DFT results

Q: What does r2SCAN give for Co3Fe6SiGe2 [C2/m]?
A: The density is 7.949 g/cm³, the mean distance to the nearest neighbour is 2.510 Å, the lattice constant a is 9.025 Å, the lattice constant b is 5.052 Å, the lattice constant c is 6.285 Å and the β of the conventional cell is 92.39 °.

Q: What does r2SCAN give for MgP3 [R-3m]?
A: The density is 2.468 g/cm³, the mean distance to the nearest neighbour is 2.294 Å, the lattice constant a is 7.604 Å, the lattice constant c is 9.453 Å and the mean distance from the Mg site to its 6 nearest neighbours is 2.726 Å.

Task: estimate the r2SCAN result for TlY2RbS4 [P-6m2].
Answer: density 4.621 g/cm³, mean distance to the nearest neighbour 2.892 Å, lattice constant a 4.036 Å, lattice constant c 15.18 Å and mean distance from the S site to its 3 nearest neighbours 2.762 Å

Task: estimate the r2SCAN result for Na2YScSe3S [Pm].
Answer: density 3.951 g/cm³, mean distance to the nearest neighbour 2.769 Å, lattice constant a 6.917 Å, lattice constant b 3.992 Å, lattice constant c 7.221 Å and β of the conventional cell 108.9 °

Task: estimate the r2SCAN result for Pd2InAu [P4/mmm].
Answer: density 12.94 g/cm³, mean distance to the nearest neighbour 2.800 Å, lattice constant a 3.373 Å, lattice constant c 5.918 Å and mean distance from the Pd site to its 13 nearest neighbours 2.961 Å

Q: What does PBEsol give for lithium zinc nitride [F-43m]?
A: The density is 5.027 g/cm³, the mean distance to the nearest neighbour is 2.100 Å, the lattice constant a is 4.850 Å and the mean distance from the N site to its 8 nearest neighbours is 2.100 Å.
When it is measured, the density is 4.61 g/cm³ (antifluorite type) and a = 4.877 Å (fluorite type).

Q: What does r2SCAN give for Ga7PAs6 [I-4m2]?
A: The density is 5.135 g/cm³, the mean distance to the nearest neighbour is 2.436 Å, the lattice constant a is 3.988 Å, the lattice constant c is 39.39 Å and the mean distance from the As site to its 4 nearest neighbours is 2.448 Å.

Task: estimate the r2SCAN+D3(BJ) result for Bi4SSeTe4 [Pm].
Answer: density 7.501 g/cm³, mean distance to the nearest neighbour 2.972 Å, lattice constant a 7.434 Å, lattice constant b 4.294 Å, lattice constant c 10.40 Å and β of the conventional cell 103.7 °

Task: estimate the r2SCAN result for Zr2Cd3 [P4/nmm].
Answer: density 8.048 g/cm³, mean distance to the nearest neighbour 3.059 Å, lattice constant a 3.180 Å, lattice constant c 21.21 Å and mean distance from the Cd site to its first shell of neighbours 3.165 Å

Q: What does PBEsol give for Hg4ZnSe5 [I-4m2]?
A: The density is 7.642 g/cm³, the mean distance to the nearest neighbour is 2.596 Å, the lattice constant a is 4.253 Å, the lattice constant c is 30.34 Å and the mean distance from the Zn site to its 4 nearest neighbours is 2.479 Å.

Q: What does r2SCAN give for Al5P2SbAs2 [C2]?
A: The density is 3.376 g/cm³, the mean distance to the nearest neighbour is 2.423 Å, the lattice constant a is 12.71 Å, the lattice constant b is 5.695 Å, the lattice constant c is 8.988 Å and the β of the conventional cell is 134.9 °.

Q: What does PBEsol give for CoFeCrSi [F-43m]?
A: The density is 7.497 g/cm³, the mean distance to the nearest neighbour is 2.411 Å, the lattice constant a is 5.568 Å and the mean distance from the Fe site to its 8 nearest neighbours is 2.411 Å.

Task: estimate the r2SCAN result for AlGa3SeTe3S2 [Cm].
Answer: density 4.564 g/cm³, mean distance to the nearest neighbour 2.408 Å, lattice constant a 13.12 Å, lattice constant b 3.967 Å, lattice constant c 11.67 Å and β of the conventional cell 114.1 °

Q: What does r2SCAN give for RuNb5CN5 [P3m1]?
A: The density is 8.245 g/cm³, the mean distance to the nearest neighbour is 2.198 Å, the lattice constant a is 2.974 Å, the lattice constant c is 17.03 Å and the mean distance from the Ru site to its 6 nearest neighbours is 2.266 Å.

Task: estimate the r2SCAN result for GaSc3O [Pmmm].
Answer: density 4.363 g/cm³, mean distance to the nearest neighbour 2.345 Å, lattice constant a 3.297 Å, lattice constant b 4.211 Å, lattice constant c 6.047 Å and mean distance from the Ga site to its 12 nearest neighbours 3.097 Å

Q: What does r2SCAN+D3(BJ) give for GeSSe [P3m1]?
A: The density is 4.776 g/cm³, the mean distance to the nearest neighbour is 2.474 Å, the lattice constant a is 3.501 Å, the lattice constant c is 18.05 Å and the mean distance from the Ge site to its 6 nearest neighbours is 2.479 Å.
Experiment gives GeSSe (β) a density of 3.6 g/cm³ (phase obtained by shock compression).